Computed values

r2SCAN with HSE06 band edges gives a Ca_Hf center in tetragonal hafnium oxide (best-case growth conditions for incorporation, μ_Ca = -5.88 eV and μ_Hf = -9.07 eV with the elemental standard states as zero) (remark: not checked against measurements) an E_form at the VBM (q = 0) of 2.77 eV. r2SCAN with HSE06 band edges + a polaron self-interaction correction gives a Sr_La center in rhombohedral perovskite lanthanum aluminate (best-case growth conditions for incorporation, μ_Sr = -4.93 eV and μ_La = -7.76 eV with the elemental standard states as zero) (remark: not checked against measurements) an E_form at the VBM (q = 0) of 1.13 eV. r2SCAN with HSE06 band edges gives an Ag_B center in monoclinic Al7BN8 in #8 (ordered alloy, under the most favorable growth conditions for the defect, Δμ_Ag = 0 eV and Δμ_B = -1.72 eV relative to the elemental phases) (remark: the host itself is unstable; the chemical potentials are unsure; not converged with the cell's size; not checked against measurements) an E_form at the VBM (q = +1) of 2.29 eV, an E_form at the VBM (q = 0) of 3.12 eV, an E_form at the VBM (q = -1) of 4.56 eV, an E_form at the VBM (q = -2) of 6.83 eV, an E_form at the VBM (q = -3) of 12.38 eV and a defect formation energy E^f for a mid-gap Fermi level of 1.74 eV. HSE06 predicts that a P_O center in monoclinic zirconia (Wyckoff 4e, first shell of 3 Zr + 1 O, mean neighbour distance 2.21 Å, atoms exchanged with the pure elements) (remark: an unsure finite-size correction; not checked against measurements) has an E_form at the VBM (q = +7) of -11.82 eV. HSE06 predicts that a Pt_La center in cubic lanthanum oxide (Wyckoff position 24d, 6 O neighbors, mean distance 2.45 Å, chemical potentials referenced to the elemental phases (Δμi = 0)) (remark: a hybrid suits this metal reservoir poorly; not checked against measurements) has an E_form at the VBM (q = -1) of 11.24 eV and an E_form at the VBM (q = -3) of 17.23 eV. r2SCAN+rVV10 with HSE06 band edges predicts that a Pd_i center in monoclinic BiSbTe3 in #10 (ordered phase of the alloy, optimal growth conditions for incorporation, Pd chemical potential -0.87 eV relative to its elemental reference) (remark: an unsure finite-size correction; a lower state may be missing; not checked against measurements) has an E_form at the VBM (q = +2) of 1.50 eV, an E_form at the VBM (q = 0) of 1.09 eV and a defect formation energy E^f for a mid-gap Fermi level of 1.09 eV. r2SCAN+rVV10 with HSE06 band edges gives a Mn_i center in tetragonal ordered Mg0.5Zn0.5Se in #115 (ordered phase of the alloy, optimal growth conditions for incorporation, Mn chemical potential -0.38 eV relative to its elemental reference) (remark: a lower state may be missing; not checked against measurements) an E_form at the VBM (q = +2) of -1.78 eV, an E_form at the VBM (q = +1) of 0.15 eV, an E_form at the VBM (q = 0) of 3.08 eV, an E_form at the VBM (q = -1) of 6.11 eV and a defect formation energy E^f for a mid-gap Fermi level of 1.16 eV. r2SCAN with HSE06 band edges + a hydrogenic model with r2SCAN's band mass predicts that a S_As center in luzonite-type Ga0.75Al0.25As (ordered alloy, under the most favorable growth conditions for the defect, Δμ_S = -1.84 eV and Δμ_As = -0.9 eV relative to the elemental phases) (remark: not checked against measurements) has an E_form at the VBM (q = 0) of 1.54 eV. r2SCAN+rVV10 with HSE06 band edges gives a Rh_Ga center in tetragonal ordered Ga0.5Al0.5Sb in #115 (ordered alloy, under the most favorable growth conditions for the defect, Δμ_Rh = -1.83 eV and Δμ_Ga = -0.41 eV relative to the elemental phases) (remark: a lower state may be missing; not checked against measurements) an E_form at the VBM (q = +1) of 2.74 eV, an E_form at the VBM (q = 0) of 3.11 eV and a defect formation energy E^f for a mid-gap Fermi level of 3.11 eV. HSE06 predicts that Ag on Si's site in ZrSiO4 in I41/amd (with the pure elements as reservoirs) (remark: not checked against measurements) has an E_form at the VBM (q = -3) of 21.87 eV. r2SCAN with HSE06 band edges gives Sr on Ca's site in CaF2 in Fm-3m (in the growth that favours it most, with chemical potentials relative to the elements of 0 eV for Sr and -0.02 eV for Ca) (remark: not checked against measurements) an E_form at the VBM (q = 0) of 0.19 eV and a defect formation energy E^f for a mid-gap Fermi level of 0.19 eV. r2SCAN+rVV10 with HSE06 band edges gives a Bi_Ge center in α-germanium selenide in #62 (best-case growth conditions for incorporation, μ_Bi = -0.42 eV and μ_Ge = 0 eV with the elemental standard states as zero) (remark: not checked against measurements) an E_form at the VBM (q = +1) of -0.09 eV, an E_form at the VBM (q = -1) of 2.24 eV, an E_form at the VBM (q = -3) of 5.58 eV and a defect formation energy E^f for a mid-gap Fermi level of 0.59 eV.